{"formula": "a-InGaZnO₄ obtained at a quenching rate of 3 K ps⁻¹", "case": "Zn atom (bonded to 4 O at 1.90 to 1.97 Å), defect-free quenched configuration #2", "xc": "HSE06 on r2SCAN geometries", "remark": "such values missed their lab check; a learned potential made the glass", "C_Q (e²qQ/h) of ⁶⁷Zn [MHz]": -14.4}
{"formula": "amorphous ternary oxide containing indium and zinc in a mole ratio of 1 to 3", "case": "Zn atom (bonded to 4 O; 3.83 Å from the defect) at an O vacancy (charge 0; the missing O was bonded to 1 In and 3 Zn; nearest metals Zn at 1.6 Å, Zn at 1.8 Å, In at 1.9 Å, Zn at 3.1 Å and Zn at 3.2 Å)", "xc": "LAK on r2SCAN geometries", "remark": "such values missed their lab check; a learned potential made the glass; it may ionize in a larger cell; the sign means little, as η is near 1", "C_Q (e²qQ/h) of ⁶⁷Zn [MHz]": 26.8}